crystal	symmetry	system	theory	remark	result
MgWRh₆	P4/mmm	neutral W_Rh center (site 1 of 2), 32-atom cell	r2SCAN+SOC	-	N(E) within ~0.4 eV of E_F 0.761 states/eV per atom
La₄Ni₃Pt₃Mn₂Si₈	C2	-	DFT (LDA)	-	N(E) within ~0.4 eV of E_F 0.587 states/eV per atom; spin polarization near the Fermi level -1.96 %; maximum local spin moment 2.453 μB
Au₅AgGa	P4/mmm	-	hybrid DFT (HSE06)	-	N(E) within ~0.4 eV of E_F 0.249 states/eV per atom
In₆Sn	R-3	Pb_Sn center, 1 in 5	r2SCAN-L	doubtful	N(E) within ~0.4 eV of E_F 0.524 states/eV per atom
TiMo₆Co	C2/m	-	hybrid DFT (HSE06)	-	N(E) within ~0.4 eV of E_F 0.562 states/eV per atom; spin polarization near the Fermi level 12.10 %; maximum local spin moment 2.149 μB
NaMoO2	P-1	V substituting for Mo (site 2 of 2), 1 in 8	DFT (r2SCAN)	-	N(E) within ~0.4 eV of E_F 0.145 states/eV per atom
TaTi₂Sn₂Se₁₀	P3m1	-	r2SCAN+D3(BJ)+SOC	-	N(E) within ~0.4 eV of E_F 0.295 states/eV per atom
La₃YIn₄	P4/mmm	-	DFT (r2SCAN)	-	N(E) within ~0.4 eV of E_F 0.615 states/eV per atom
Pd₅SnSe	P4/mmm	Pb_Sn center, 1 in 4	BEEF-vdW	-	N(E) within ~0.4 eV of E_F 0.567 states/eV per atom
Ni₃AuO	Pm-3m	Fe_Au center, 1 in 7	DFT-PBEsol	-	N(E) within ~0.4 eV of E_F 1.088 states/eV per atom; spin polarization near the Fermi level -24.62 %; net spin magnetisation per cell 6.705 μB; maximum local spin moment 3.222 μB
Ag9Zn2Ga	P4/mmm	Cd substituting for Zn, 1 in 4	hybrid DFT (HSE06)	-	N(E) within ~0.4 eV of E_F 0.251 states/eV per atom
TaAu₅	P4/mmm	neutral V_Au center (site 2 of 3), 24-atom cell	r2SCAN+SOC	-	N(E) within ~0.4 eV of E_F 0.457 states/eV per atom
SrCd2Ge2	I4/mmm	neutral C interstitial, 25-atom cell	DFT (r2SCAN)	-	N(E) within ~0.4 eV of E_F 0.311 states/eV per atom
ZrMo3C2N2	C2/m	neutral Mo-on-N antisite, 32-atom cell	r2SCAN-L	-	N(E) within ~0.4 eV of E_F 0.342 states/eV per atom
VMoSb₄	Cm	-	DFT (LDA)	-	N(E) within ~0.4 eV of E_F 0.551 states/eV per atom
VMo₇	R-3m	neutral Vac_V center, 32-atom cell	DFT-PBEsol	-	N(E) within ~0.4 eV of E_F 0.625 states/eV per atom
Li2Tl	Cmcm	Pb substituting for Tl, 1 in 12	DFT-PBEsol	-	N(E) within ~0.4 eV of E_F 0.281 states/eV per atom
TiMo₂Ge₆	C222	neutral V_Mo center, 36-atom cell	hybrid DFT (HSE06)	-	N(E) within ~0.4 eV of E_F 0.311 states/eV per atom
Sc₂CuSi₃	Fmmm	Lu_Sc center (next to 2 Cu and 10 Si), 1 in 12	r2SCAN+D3(BJ)-ATM	-	N(E) within ~0.4 eV of E_F 0.321 states/eV per atom
Ba₂ZrRuO₆	Fm-3m	-	hybrid DFT (HSE06)	-	N(E) within ~0.4 eV of E_F 0.023 states/eV per atom; spin polarization near the Fermi level -98.87 %; maximum local spin moment 1.339 μB
Zr₅Sb₃Se	P6₃/mcm	N_Se center, 1 in 4	DFT-PBEsol	-	N(E) within ~0.4 eV of E_F 0.545 states/eV per atom
anti-CdI2-type ditantalum carbide	-	Pb_Ta center, 1 in 18	r2SCAN-L	-	N(E) within ~0.4 eV of E_F 0.282 states/eV per atom
MgVRuCo	F-43m	-	r2SCAN+rVV10	doubtful: the average over energy may be far from the value at the Fermi level itself, and can even change the other way	N(E) within ~0.4 eV of E_F 0.430 states/eV per atom
Sr₂Ni	P-1	-	HSE12s+SOC	-	N(E) within ~0.4 eV of E_F 0.711 states/eV per atom